Calculated properties

According to HSE06, Cl on C's site next to P on C's site in 4H-SiC (P63mc) (in its lowest form at each charge) (remark: a charge isn't stable at this strain; not checked against measurements) has a ΔE_form (-2% biaxial strain, (001) plane, q = -1, EF at VBM) of 1302 meV.